Calculated properties

Within rev-vdW-DF2, Mo(C₆H₆)(CO)₃ adsorbed on O-precovered Mo(110) with 11.4 O atoms per nm² (supercell area of 1.75 nm²) (remark: this method missed its lab check on clean surfaces; the layer rearranges into a higher form than its reference, and a lower one may exist; it may split as it lands; the layer has a lower arrangement that the search missed) is found to have a change in adsorption energy from the clean surface (positive if weaker) of 3.38 eV.
Within optB88-vdW//rev-vdW-DF2, HCOO on Cp-precovered Rh(111) (1.9 Cp/nm²) (supercell area of 1.57 nm²) (remark: the same calculation in rev-vdW-DF2 missed its lab check on clean surfaces; the clean surface's cell may differ in width) is found to have a change in adsorption energy from the clean surface (positive if weaker) of -0.14 eV.
the CH₃CH₂OH adsorbate on ruthenium (0001) with ethylbenzene preadsorbed at an areal density of 1.3 nm⁻² (1.59 nm² cell, PhEt: ethylbenzene) was studied in optB88-vdW//rev-vdW-DF2 (remark: the same calculation in rev-vdW-DF2 missed its lab check on clean surfaces; the clean surface's cell may differ in width), where its change in adsorption energy from the clean surface (positive if weaker) equals 0.09 eV.